Crystal  Space group  System  Method  Remark  Result  experimental value
ordered NbFeSb$_{0.25}$As$_{0.75}$  P$\bar{4}$3m  -  revTPSS  -  hole mass (harmonic mean over directions) 0.943 m_e; energy of mixing from NbFeSb and NbFeAs in the F-43m structure 26.13 meV/atom  -
rock-salt calcium monosulfide  Fm$\bar{3}$m  +2% [001] uniaxial strain, lateral dimensions fixed  PBE+D4  -  hole mass (harmonic mean over directions) 0.500 m_e; energy relative to the unstrained cell 3.400 meV/atom; uniaxial stress, positive in tension 2.425 GPa  -
wurtzite zinc monoxide  -  at 6 GPa  DFT-PBE  -  hole mass (harmonic mean over directions) 0.433 m_e  ZnO (wurtzite, P63mc) at ambient pressure: hole mass = 0.59 m_e
rock-salt CaSe  Fm-3m  -  DFT-PBE  -  hole mass (harmonic mean over directions) 0.388 m_e  -
ScGaAlN$_3$  P3m1  with the lattice vectors of ScInAlN$_3$  DFT (r2SCAN)  -  hole mass (harmonic mean over directions) 0.677 m_e  -
CsAuBr3  I4/mmm  on the lattice of CsAuI3  revPBE+D3(BJ)  -  hole mass (harmonic mean over directions) 0.467 m_e  -
rock-salt SrSe  Fm-3m  -  DFT-PBE  -  hole mass (harmonic mean over directions) 0.423 m_e  -
CdInAlO$_4$  R3m  -  RPBE  -  hole mass (harmonic mean over directions) 3.354 m_e  -
zinc-blende indium monophosphide  -  -  PW91  -  hole mass (harmonic mean over directions) 0.091 m_e  hole mass = 0.64 m_e (density-of-states)
boron nitride  F$\bar{4}$3m  uniaxial strain ∥ [110]: -1.2%  TPSS  -  hole mass (harmonic mean over directions) 0.541 m_e; energy relative to the unstrained cell 2.530 meV/atom; uniaxial stress, positive in tension -11.02 GPa  -
wurtzite aluminium nitride  -  -  optB88-vdW  -  hole mass (harmonic mean over directions) 0.696 m_e  -
rutile SnO2  P42/mnm  -1.6% biaxial strain in the (001) plane  DFT (r2SCAN)  -  hole mass (harmonic mean over directions) 1.378 m_e; energy relative to the unstrained cell 6.899 meV/atom; mean in-plane stress, positive in tension -5.536 GPa  -
InAl$_2$N$_3$  P3m1  -  LDA (VWN)  doubtful  hole mass (harmonic mean over directions) 0.558 m_e  -
zinc germanium dinitride  R$\bar{3}$m  -  GLLB-SC  -  hole mass (harmonic mean over directions) 0.763 m_e  -
cubic boron monoarsenide  -  uniaxial strain ∥ [111]: +3%  PBE+D3(BJ)  -  hole mass (harmonic mean over directions) 0.241 m_e; energy relative to the unstrained cell 12.13 meV/atom; uniaxial stress, positive in tension 9.388 GPa  -
Ga$_2$AlN$_3$  P3m1  -  PBE+SOC  -  hole mass (harmonic mean over directions) 0.448 m_e  -